Formula  Symmetry  System  Method  Result
monoclinic GeO4Sn2Zn  Cm  -  SCAN  mean electron effective mass 1.47 m_e
Pb2SSe  P3m1  -  PET-OMat-S (machine-learned potential)  lowest optical phonon at the zone centre (negative if imaginary) 36.75 cm⁻¹
NbReS4  P-6m2  at 1 GPa  rev-vdW-DF2  volume 18.0 Å³/atom
tetragonal Cd5S2SeTe2  I-4m2  -2.4% [001] uniaxial strain  DFT (PBE)  volume 30.6 Å³/atom